According to r²SCAN+rVV10, C4H10BrNO [P21/c] has a mean electron mass of 1.10 m_e.
At the r²SCAN+rVV10 level, Fr2TlYBr6 [Fm-3m] shows a mean electron mass of 0.82 m_e.